| formula | system | functional | remark | transition-state C–H distance (reacting atoms) [Å] | transition-state H–Ru distance (reacting atoms) [Å] | transition-state C–Ru distance (reacting atoms) [Å] |
|---|---|---|---|---|---|---|
| Ru(0001) (clean surface) | reaction Ru(EtCp)2 → C14H17Ru* + H* (by C-H scission; Ru(EtCp)2 = bis(ethylcyclopentadienyl)ruthenium) at a full inhibitor layer of trimethylamine (bound by NMe3 → C3H8N* + ½ H2; 3.2 per nm²), 1.57 nm² of surface per supercell | r²SCAN+rVV10 | an unconfirmed saddle | 1.58 | 1.64 | 2.27 |